formula & system & functional & remark & result \\
\hline
a bilayer of MoSiGeN4 (N-Ge-N-Mo-N-Si-N from the bottom) on WSi2N4 sliding from AbBcBbA BcCaCcB to AbBcBbA CaAbAaC stacking & sites lettered from the bottom, anions in capitals, strained to a common lattice & DFT (LDA) & not checked against measurements & lattice parameter 2.905 Å; change in the electrostatic potential step (top vacuum minus bottom vacuum) -232.5 mV; switchable 2D polarization (half the absolute change in out-of-plane dipole moment per unit area) 1.029 pC/m; sliding barrier (out of AbBcBbA BcCaCcB stacking) 13.75 meV per unit cell; sliding barrier per area (out of AbBcBbA BcCaCcB stacking) 1.881 meV/Å²; sliding barrier (out of AbBcBbA CaAbAaC stacking) 8.17 meV per unit cell \\
HfSSe(Se-Hf-S)/HfSe$_{2}$ on sliding AbC AcB → AbC BaC, HfSSe on top and its atoms listed from the bottom & sites lettered from the bottom, anions in capitals, strained to a common lattice & DFT (LDA) & not checked against measurements & lattice parameter 3.645 Å \\
bilayer of GaSe-type Ga2SeTe (Te-Ga-Ga-Se from the bottom) on ZrSe2 sliding from AbC AbbA to AbC BccB stacking & sites lettered from the bottom, anions in capitals, strained to a common lattice & optB86b-vdW & not checked against measurements & lattice parameter 3.848 Å \\
bilayer of H-WSTe (Te-W-S from the bottom) on H-WSTe (S-W-Te from the bottom) sliding from AbA BaB to AbA CbC stacking & sites lettered from the bottom, anions in capitals & optB86b-vdW & not checked against measurements & lattice constant set equal to that of the freestanding monolayer 3.343 Å \\
4-layer GaS slab stacked AbbA BccB AbbA BaaB from bottom to top & sites lettered from the bottom, anions in capitals & optB86b-vdW & not checked against measurements & lattice constant set equal to that of the freestanding monolayer 3.592 Å; electrostatic potential difference (vacuum above minus vacuum below) 0.8 mV; 2D polarization P$_{z}$ (+z upward, normal to the layers) 0.007 pC/m \\
bilayer of BiTeCl (Te-Bi-Cl from the bottom) sliding from AbC AcB to AbC BaC stacking & sites lettered from the bottom, anions in capitals & rev-vdW-DF2 & not checked against measurements & lattice constant set equal to that of the freestanding monolayer 4.250 Å; change in the electrostatic potential step (top vacuum minus bottom vacuum) 45.2 mV; switchable 2D polarization (half the absolute change in out-of-plane dipole moment per unit area) 0.200 pC/m \\
an α-In2Se3-type monolayer of AlGaSe3 (Se-Al-Se-Ga-Se from the bottom) & relaxed from a polar start, fourfold metal below and sixfold above & DFT (LDA) & not checked against measurements; another form is lower than the polar one & lattice parameter 3.732 Å; thickness between the outermost atomic planes 6.25 Å; vertical position of the middle anion relative to the mean of the two metal heights (positive up) 0.355 Å; 2D polarization P$_{z}$ (+z upward, normal to the layers) -11.70 pC/m; V(top vacuum) − V(bottom vacuum) -1.322 V \\